Simulation summary

With r2SCAN+rVV10, we obtain for a short-circuited SrMoO₃/KNbO₃/SrMoO₃ (001) capacitor with a tetragonal P4mm film and SrO-terminated electrodes (17 cation planes thick, ending in NbO2, cubic perovskite SrMoO3 strained to fit the film, started as one domain, polarity named as it started) (remark: not checked against measurements) a mean out-of-plane polar cation–anion off-centring in the bulk material of 0.14 Å.

With r2SCAN+rVV10, we obtain for a shorted capacitor of tetragonal (P4mm) BaTiO3 (001) between Cr(001) electrodes (17 cation planes thick, ending in BaO, bcc Cr strained to fit the film, started as one domain, polarity named as it started) (remark: not checked against measurements) a mean out-of-plane polar cation–anion off-centring in the bulk material of 0.14 Å.